When a Cd self-interstitial (Cd(i)) in CdS in P63mc is calculated with r2SCAN+rVV10 with HSE06 band edges (remark: further charges may be stable), the charge-state transition level (2+/+) referenced to the VBM is 1.76 eV, the charge-state transition level (2+/+) under the CBM is 0.42 eV, the charge-state transition level (+/0) referenced to the VBM is 1.99 eV and the charge-state transition level (+/0) under the CBM is 0.20 eV.
When Se vacancy in ZnBe2Se3 in Cc (site 4a at 0.14 0.1 0.39) is calculated with HSE06 (remark: further charges may be stable), the charge-state transition level (2+/0) referenced to the VBM is 1.33 eV, the charge-state transition level (2+/0) under the CBM is 2.20 eV, the charge-state transition level (0/2−) referenced to the VBM is 2.93 eV and the charge-state transition level (0/2−) under the CBM is 0.60 eV.
We ran r2SCAN with HSE06 band edges on a Nd antisite on the Sr site (Nd(Sr)) in double perovskite Sr2NdTaO6 (remark: further charges may be stable; 4f levels left out) and found that its charge-state transition level (+/0) referenced to the VBM is 4.91 eV and its charge-state transition level (+/0) under the CBM is 0.36 eV.
When a Na self-interstitial (Na(i)) in Na14Cd2O9 in P-3 is calculated with DD-RSH-CAM, the charge-state transition level (+/0) referenced to the VBM is 4.77 eV and the charge-state transition level (+/0) under the CBM is 0.09 eV.